Calculated properties

interstitial O near the interface of SiO₂ on Si₀.₅Ge₀.₅(001) strained to Si, 0.3 Å from interface 1 in a-SiO₂, bonded to 2 Si for q = 0 and to 2 Si for q = -2; r²SCAN (remark: one site in one model; shallow levels aren't counted); q (E_VBM ≤ E_F ≤ E_CBM, Si₀.₅Ge₀.₅): 0.00 e